## chlorinated (0001) surface of α-Al2O3 bearing 5.1 terminal chlorine atoms and 5.1 bridging OH groups per square nanometer, etch step *AlCl + HCl(g) → *AlCl-Cl + H (on 1 Cl) (HCl splitting its H-Cl bond), A_cell = 1.37 nm²
r2SCAN+rVV10 results
remark: charges from the smooth valence density
QTAIM charge of the reacting O atom in the transition state: -1.65 e
QTAIM charge of the reacting Al atom in the transition state: 2.47 e
QTAIM charge of the reacting Cl atom in the transition state: -0.59 e
QTAIM charge of the reacting H atom in the transition state: 0.42 e

## unsupported (100) nanosheet comprising 7 cationic layers of orthorhombic Pca21-ZrO2, without surface passivation, polar axis along [001]
r2SCAN+rVV10 results
remark: not checked against measurements
mean bond length of surface oxygen with 2 cation neighbours: 2.02 Å
mean Bader charge of 2-coordinate oxygen at the surface: -1.27 e
mean bond length of surface oxygen with 3 cation neighbours: 2.10 Å
mean Bader charge of 3-coordinate oxygen at the surface: -1.32 e
mean bond length of surface oxygen with 4 cation neighbours: 2.24 Å
mean Bader charge of 4-coordinate oxygen at the surface: -1.35 e